Simulation summary

Within r2SCAN+rVV10, a surface Si atom (bonded to 3 Si, and to Si of the adsorbate; 0.3 Å below the adsorbate-free surface's top heavy atom; one of 2 alike) beside reacted Si2H6 (split into 2 × SiH3 (on Si)) on bare Si(100), with buckled dimers (p(2×2)) (coverage 0.85 per nm²) (remark: other products may be lower) is found to have a shortest Si–Si bond of 2.37 Å, a largest bonded Si–Si distance of 2.41 Å and a d(Si_surf–Si_ads) of 2.34 Å.